Simulation summary

Calculations on CsH5P2O6 [C2/c] with DFT (r2SCAN) yield a heat of formation of -1.6 eV atom⁻¹.
Calculations on NdYNBr3 [C2/m] with r2SCAN+rVV10 shifted to the HSE06 gap yield a n(589 nm) at 21° from the a axis of 2.09, a real part of the refractive index for E ∥ b at 589 nm of 2.14 and an index of refraction at 589 nm for light polarized 51° from the c-axis of 2.17.
With r2SCAN shifted to the HSE06 gap, we obtain for Pa2PuO7 [R-3m] a long-wavelength limit of the optical refractive index n_∞ of 2.23, an electronic contribution to the dielectric constant of 4.97, a refractive index at a wavelength of 589 nm of 2.29, a birefringence Δn at long wavelengths of 0.064, a refractive-index anisotropy at 589 nm of 0.069 and a V_d of 26.
With DFT (r2SCAN), we obtain for WRu2Be [Fm-3m] a perceptual lightness L* of 81, a CIELAB a* of -2, a b* value of -3 and a C* of 3.